At the r2SCAN+rVV10 level, a neutral Mn interstitial in MgMnSn4 (Fmmm) (24-atom cell) shows an electronic DOS in a window of about ±0.4 eV centered on the Fermi energy of 0.443 states/eV per atom, a degree of spin polarisation around E_F of -1.34 %, a net spin magnetization integrated over the cell of 3.564 Bohr magnetons and a maximum spin magnetic moment on a single atom of 3.614 Bohr magnetons. According to hybrid DFT (HSE06), the (001) surface of TiTa5 (P21/m) (16.0 Å film) has a work function of 3.83 eV.